Computed values

Calculations on MnCoGe (space group P63/mmc) with r2SCAN meta-GGA (remark: doubtful) yield a formation energy of -0.20 eV/atom.